DFT results

theta-Al2O3 (100) slab model (space group C2/m, 6 cation layers, no substrate), indexed on a 11.8 × 2.9 × 5.6 Å cell, 2×1 cell, with 2 × (O replaced by 2 F) on each face per 33 Å² cell by r2SCAN+rVV10 (remark: not checked against measurements) → longitudinal surface stress along the 5.81 Å edge of the surface cell (negative if compressive) -3.37 N/m, surface stress component perpendicular to the 5.81 Å axis (positive in tension) -6.35 N/m, absolute in-plane shear surface stress parallel to the 5.81 Å cell edge 0.01 N/m